With DFT (PBEsol), we obtain for half-Heusler TaIrGe a static dielectric constant of 25.8. With r2SCAN meta-GGA, we obtain for K3NbSeTe3 (space group R3m) a static dielectric constant of 9.0. Calculations on In1 K1 O2 (space group R-3m) (lattice parameters set to KLuO2 values) with r2SCAN meta-GGA yield a static dielectric constant of 10.9. Calculations on Ge1 K2 Mg1 Se4 (space group I-42m) (+2.4% (110) biaxial strain) with r2SCAN meta-GGA yield a static dielectric constant of 8.3. In the lab, ZnS (ZnS type) at ambient pressure shows a static permittivity of 8.3. With DFT (PBEsol), we obtain for 6H-ZnS (at a pressure of 1.5 GPa) a static dielectric constant of 8.7. With DFT (PBEsol), we obtain for Cd2 S2 Se2 Sn1 (space group Fmm2) (remark: doubtful) a static dielectric constant of 10.2. In experiments on O3 Sn1 Sr1 (Pnma) at ambient pressure, the static permittivity is 12 (ceramic). Calculations on O3 Sn1 Sr1 (space group Pm-3m) (at a pressure of 10 GPa) with DFT (PBEsol) yield a static dielectric constant of 39.6. With r2SCAN meta-GGA, we obtain for I4 K2 Se1 (space group I4/mmm) (+2.25% shear, axes [001] and [110]) a static dielectric constant of 8.2. Calculations on Ag1 F6 Na1 (space group R-3) (ε_[1-100] = -1%, uniaxial) with r2SCAN meta-GGA yield a static dielectric constant of 4.1. With r2SCAN meta-GGA, we obtain for Ag1 Cd2 In1 S4 (space group I-42m) (-1.5% (001) biaxial strain) (remark: doubtful) a static dielectric constant of 9.3. With DFT (PBEsol), we obtain for Au1 In1 Li1 Y1 (space group F-43m) (lattice parameters set to LiYAuAl values) (remark: doubtful) a static dielectric constant of 24.0. With r2SCAN meta-GGA, we obtain for Ag1 As1 Cd1 S4 (space group I-4) a static dielectric constant of 9.7.